Computed values

| Formula | System | Theory | Remark | ¹⁷O quadrupolar coupling constant C_Q [MHz] |
|---|---|---|---|---|
| glassy InGaZnO4 | O atom (bonded to 1 In and 3 Zn; 3.75 Å from the defect) at an O vacancy holding two H (charge +2; as one H on metal and a hydroxyl; the missing O was bonded to 1 Ga and 3 Zn; nearest metals Zn at 1.8 Å, Zn at 1.9 Å, Zn at 2.7 Å, Ga at 3.1 Å and In at 3.4 Å) | LAK on r2SCAN geometries | such values missed their lab check; a learned potential made the glass | 2.59 |